crystal & system & method & remark & In 3d binding energy minus its mean value in the defect-free film (averaged over 42 In sites) [eV] & minimum In 3d core-level binding-energy shift over 42 In sites (relative to the In mean in the defect-free film) [eV] & highest indium 3d binding-energy shift among the 42 sites occupied by indium, with that element's mean in the defect-free film taken as zero [eV] & 1σ scatter in ΔE$_B$(In 3d) over 42 sites where the atom is In [eV] & average In 3d chemical shift for indium bonded to 3 O (7 sites, relative to the mean indium binding energy in the defect-free film) [eV] & average In 3d chemical shift for indium bonded to 4 O (24 sites, relative to the mean indium binding energy in the defect-free film) [eV] \\
\hline
a-InGaZnO (In:Ga:Zn = 10:1:1) & metal with a share of the trapped electrons at an O vacancy (charge 0) & LAK ΔSCF on r²SCAN geometries & not checked against measurements; a learned potential made the glass; some sites may ionize in a larger cell; some sites include a lasting rearrangement of the glass & -0.29 & -0.88 & 0.29 & 0.26 & -0.15 & -0.34 \\